DFT results

Ir on Si's site in β-Si3N4 (P63/m) (charge +1, no free-carrier scattering, 1e20 defects/cm³, averaged over directions) was studied in PBEsol (partly with r2SCAN force constants) + T-matrix and Boltzmann transport (remark: the same calculation in r2SCAN missed its lab check on dopants that give free carriers; the defect's scattering is probably a little low; this method makes the pure crystal's conductivity far too high; a defect's relative effect may be much too large), where its relative lowering of the 300 K lattice thermal conductivity equals 72 %.

Within DD-PBE0 on HSE06 geometries, the Sn(Hf)–C(O) pair in monoclinic HfO2 (P21/c, no. 14) (charge -1, spin 1/2, on the O site with 4 Hf at a mean 2.20 Å, about C1 symmetry, nucleus: Hf with 6 O at 2.05 to 2.28 Å and 1 C at 2.31 Å, 2.31 Å from the atom with the most spin) (remark: this charge is never the stable one; the isotropic part lacks core polarization) is found to have an isotropic component of the ¹⁷⁷Hf hyperfine tensor of 107 MHz and a dipolar ¹⁷⁷Hf hyperfine coupling constant T (A∥ = a_iso + 2T) of 14.9 MHz.

Within HSE06 ΔSCF on r2SCAN geometries, an O atom (neighbours Zn at 2.01 Å (which has 4 O), In at 2.12 Å (5 O), In at 2.15 Å (5 O), In at 2.18 Å (5 O)) in non-crystalline In–Ga–Zn oxide with [In]:[Ga]:[Zn] = 3:1:1 (quenched sample no. 6, free of defects) (remark: not checked against measurements; a learned potential made the glass) is found to have an O 1s XPS binding energy shift vs. the mean over O atoms in the defect-free film of 0.33 eV.

Within r2SCAN on HSE06 geometries, Zr on Al's site next to interstitial H in α-Al2O3 (R-3c) (charge -2, spin 1, about C3 symmetry, nucleus: Zr with 1 H at 1.78 Å and 6 O at 2.15 to 2.26 Å, part of the defect and with the most spin) (remark: not checked against measurements) is found to have a C_Q(⁹¹Zr) of 7.14 MHz.